Formula & Symmetry & Theory & Incompressibility [GPa] \\
\hline
orthorhombic intermetallic TiMo$_{5}$ & Cmmm & SevenNet-l3i5 (machine-learned potential) & 226 \\
orthorhombic PdSiS & Pca2$_{1}$ & PBEsol & 138 \\
tetragonal intermetallic CaIn$_{2}$Pb & P4/mmm & PBEsol & 44 \\
tetragonal CS$_{2}$ & P4$_{2}$/mnm & r²SCAN+D3(BJ) & 5 \\
orthorhombic ordered MnS$_{0.5}$Te$_{0.5}$ & Pmc2$_{1}$ & MACE-MPA-0 (machine-learned potential) & 37 \\
trigonal lanthanum hafnium niobium oxide LaHfNbO$_{6}$ & P312 & PBEsol & 142 \\
orthorhombic intermetallic BaCd$_{2}$Pd & Cmcm & PET-OMat-S (machine-learned potential) & 32 \\
ScRu2Sb2 & I4/mmm & PET-MAD-S 1.6 (machine-learned potential) & 130 \\